{"formula": "amorphous gallium zinc oxide with an atomic Ga:Zn ratio of 1:5", "case": "Zn atom (neighbours O at 1.90, 1.99 and 2.06 Å; nearest metal Zn at 2.73 Å; 1.7 Å from the defect) with the most spin in its sphere at an O vacancy (charge +1; the missing O was bonded to 1 Ga and 2 Zn; nearest metals Zn at 1.7 Å, Zn at 1.8 Å, Ga at 2.5 Å, Zn at 2.7 Å and Zn at 2.8 Å)", "xc": "DFT (r2SCAN)", "remark": "not checked against measurements; a learned potential made the glass; the isotropic part lacks core polarization; this form is never the stable one in HSE06", "isotropic part of the ⁶⁷Zn hyperfine interaction [MHz]": 323, "principal ⁶⁷Zn hyperfine coupling constant of smallest magnitude [MHz]": 310, "principal ⁶⁷Zn HFCC (middle in magnitude) [MHz]": 313, "principal value of A(⁶⁷Zn) with the largest magnitude [MHz]": 346}
{"formula": "amorphous phase of InGaZnO4 (3 K/ps quench)", "case": "Zn atom (neighbours O at 1.91, 1.94, 2.07 and 2.11 Å; nearest metal Zn at 2.84 Å; 5.12 Å from the defect) at an O vacancy holding two H (charge +1; as H2; the missing O was bonded to 1 In, 1 Ga and 1 Zn; nearest metals In at 2.1 Å, Zn at 2.4 Å, Zn at 2.9 Å, Ga at 3.0 Å and Ga at 3.2 Å)", "xc": "DFT (r2SCAN)", "remark": "not checked against measurements; a learned potential made the glass; it may ionize in a larger cell; the isotropic part lacks core polarization; this form is never the stable one in HSE06", "isotropic part of the ⁶⁷Zn hyperfine interaction [MHz]": 44.3, "principal ⁶⁷Zn hyperfine coupling constant of smallest magnitude [MHz]": 43.6, "principal ⁶⁷Zn HFCC (middle in magnitude) [MHz]": 43.7, "principal value of A(⁶⁷Zn) with the largest magnitude [MHz]": 45.7}
{"formula": "amorphous gallium zinc oxide with an atomic Ga:Zn ratio of 1:1", "case": "Zn atom (neighbours O at 1.93, 2.03 and 2.09 Å; nearest metal Zn at 2.76 Å; 1.88 Å from the defect) with the most spin in its sphere at an O vacancy (charge +1; the missing O was bonded to 4 Zn; nearest metals Zn at 1.9 Å, Zn at 1.9 Å, Zn at 2.1 Å, Zn at 2.8 Å and Ga at 3.3 Å)", "xc": "LAK on r2SCAN geometries", "remark": "not checked against measurements; a learned potential made the glass; the isotropic part lacks core polarization; this form is never the stable one in HSE06", "isotropic part of the ⁶⁷Zn hyperfine interaction [MHz]": 324, "principal ⁶⁷Zn hyperfine coupling constant of smallest magnitude [MHz]": 313, "principal ⁶⁷Zn HFCC (middle in magnitude) [MHz]": 318, "principal value of A(⁶⁷Zn) with the largest magnitude [MHz]": 341}